- initially bare (111)-oriented Cu2O after a surface uptake of 7.3 × 10¹⁴ HBr/cm², 1.24 nm² cell: r2SCAN+rVV10 (remark: a rebuilt layer, which a real surface needn't reach; from a provisional projection) ICOHP_avg,before of retained O–Cu back bonds for surface O that ends up bonded to 1 added H -3.04 eV, mean ICOHP per intact O–Cu back bond in the modified surface, surface O carrying 1 added H -2.29 eV